Simulation summary

According to an optimally tuned hybrid (PBE-based), PbZrO3 (space group R3c) has a tuned short-range exact-exchange mixing parameter of 20.0 % and a ⟨r²⟩ − ⟨r⟩² of the Wannier function used for tuning of 2.40 Å².